aqueous oxidation of the Si-Si bond of Si(AsH2)(SiH3)(OH)-SiH3 (a cluster model of silicon with arsenic) by H2O2, extra explicit H2O: 3, etchant: 1 mol/L, reaction type: multistep oxidation by PBE0-D3(BJ)/SMD//B3LYP-D4 (remark: this method missed its lab check; the change with temperature is unreliable) => log10 of the reaction rate per bond in 1/s from the Eyring equation at 80 °C with 1 M etchant -1.1
aqueous cleavage of the Si-Ge bond of SiH-Ge at a corner of a ten-atom cage cut from silicon and capped with H, as on a (111) face, with Si elsewhere (a cluster model of SiGe) by F⁻, extra explicit waters: 3, etchant: 1 M, mechanism: associative by PBE0-D3(BJ)/SMD//B3LYP-D4 (remark: this method missed its lab check; the change with temperature is unreliable; ωB97M-V's barriers for Ge and SiGe are far above those from measured etch rates) => log10 of the reaction rate per bond in 1/s from the Eyring equation at 80 °C with 1 M etchant -4.5